Calculated properties

r2SCAN meta-GGA run on tetragonal MoNi₁₂Al₃ in P4/mmm finished: formation energy = -0.33 eV per atom
r2SCAN meta-GGA run on rhombohedral K₂W(O₂)₄ in R3̄c finished: formation energy = -1.24 eV per atom
r2SCAN meta-GGA run on Ca5Au6 in Immm finished: formation energy = -0.72 eV per atom
r2SCAN meta-GGA run on orthorhombic Y₃MgIn in Cmcm finished: formation energy = -0.33 eV per atom